Computed values

| Crystal | Space group | Case | Theory | Average volume per atom [Å³ per atom] |
|---|---|---|---|---|
| Ti2WSiO8 | Pm, monoclinic | - | PET-OMat-S (machine-learned potential) | 10.4 |
| Zn2SSe | P3m1, trigonal | -2.25% uniaxial strain parallel to [0001] | GGA-PBE | 21.5 |
| GaAlIn4Se3S3 | Cm, monoclinic | - | PBE+D3(BJ) | 23.6 |
| NaLaHf2O6 | I-42m | - | r2SCAN meta-GGA | 13.2 |
| Hg2SeS | P-4m2 | -2.4% biaxial strain in the (100) plane | SevenNet-l3i5 (machine-learned potential) | 28.3 |
| CuNiV | Imm2, orthorhombic | +3% uniaxial strain parallel to [001] | PET-OMat-S (machine-learned potential) | 11.9 |
| Sc2Ca2CAs2 | P-6m2, hexagonal | +3.6% uniaxial strain parallel to [0001] | GGA-PBE | 23.9 |
| Co3NiGe4 | R3 | -1.6% biaxial strain in the (0001) plane | DFT-LDA | 11.5 |